formula	symmetry	system	theory	result	lab value
orthorhombic Cs3NaTe4	Immm, No. 71	uniaxial strain ε = -1.6% along [001]	r²SCAN	strain energy 0.892 meV atom⁻¹; uniaxial normal stress (compression negative) -0.346 GPa	-
rhombohedral In7Te10	R32, No. 155	under an applied pressure of 4.5 GPa	evGW0@PBEsol	calculated lowest direct bandgap 1.615 eV	-
tetragonal BaSrFe2O6	P4/mmm, No. 123	-	GGA-PBEsol	magnetic moment per atom 0.72 μ_B/atom	-
monoclinic C5H13Cl3N2Cd	P21, No. 4	same cell size and shape as C5H13Cl3N2Zn	HLE17	calculated lowest direct bandgap 5.588 eV	-
cubic LaC2	Fm-3m, No. 225	-	LDA	electronic density of states near the Fermi level (within about 0.2 eV) 0.892 states/eV per atom; average Fermi velocity 5.061 10⁵ m/s	-
hexagonal Cr4SiN3	P63/mmc, No. 194	same cell size and shape as Cr4AlN3	HSE06	magnetic moment per atom 1.44 μ_B/atom	-
tetragonal Ti3Cu4	I4/mmm, No. 139	(001)-plane biaxial strain: -2.4%	r²SCAN	cell length a 3.041 Å; c-axis length 20.38 Å; crystal density 7.009 g/cc; mean nearest-neighbour distance 2.547 Å; shortest Ti–neighbor distance in the first coordination shell 2.596 Å; maximum first-shell bond length around titanium 3.240 Å	unstrained Ti3Cu4 (tetragonal, I4/mmm): a = 3.13, c = 19.94 Å
K2TeCl4Br2	I4/mmm	-	r²SCAN	calculated bandgap energy 2.35 eV	-